Calculated properties

GaIn3Sb2 [P-3m1] was studied in DFT (PBEsol), where its density of states within about 0.4 eV of the Fermi level equals 0.372 states/eV per atom, its highest zone-centre vibration of the computed cell equals 122.6 cm⁻¹ and its energy of mixing from In2Sb and Ga2Sb in the P63/mmc structure equals 15.10 meV/atom.

tetragonal scheelite bismuth vanadate (+3% biaxial strain parallel to (110), zero out-of-plane strain) was studied in PET-OMAD-S+D3(BJ) (machine-learned potential), where its energy relative to the unstrained cell equals 19.66 meV/atom and its mean in-plane stress, positive in tension equals 7.679 GPa.

Within DFT (PBEsol), Mg3AlGaS6 [R3m] (remark: doubtful) is found to have a static permittivity of 11.6.

Mg3BeSe4 [I-42m] (fixed BeMg3S4 cell) was studied in r2SCAN meta-GGA, where its calculated band gap equals 3.33 eV.

Na2InPS4 [I-42m] was studied in DFT (PBEsol) (remark: without LO-TO splitting), where its top optical phonon equals 521 cm⁻¹.

In experiments on NbRb2Cl6 (Fm-3m), the formation enthalpy is -1619 kJ/mol. Within r²SCAN+SOC, NbRb2Cl6 [Fm-3m] is found to have an energy of formation of -1.91 eV per atom.

NiWTi2 [P4/mmm] was studied in OFR2, where its energy of formation equals -0.21 eV per atom.

Within DFT-LDA, TlCdRbCl6 [P312] (remark: doubtful: it relaxed to a cell whose proportions differ from the given one's by over 8%) is found to have a hole mass (harmonic mean over directions) of 6.051 m_e, a shear modulus (Hill average) of 5.87 GPa, a Young's modulus (Hill average) of 15.75 GPa, an elastic constant C11 of 40.86 GPa and an elastic constant C12 of 25.36 GPa.